Li2Cu3O4 (C2/m) | r²SCAN+U | shear modulus 47 GPa | Young's modulus 127 GPa
Cu₄Li₂₂O₁₃ (C2/m, no. 12) | r2SCAN | shear modulus 61 GPa | Young's modulus 148 GPa